formula; case; functional; remark; electron-capture cross section of the +2 charge state at 300 K, direct multiphonon process [cm²]; direct multiphonon hole capture cross-section at 300 K, charge state +1 [cm²]
gallium nitride (GaN); defect pair of a Ge substitutional on Ga and a F substitutional on N, total magnetic moment 1 μB for q = +2 and 0 μB for q = +1; r²SCAN + one-dimensional multiphonon theory with HSE06 coupling; "one charge is never the lowest (negative U); the pair isn't bound at some charges; such values missed their lab check badly, and real capture can be far faster"; 1.2e-13; 5e-17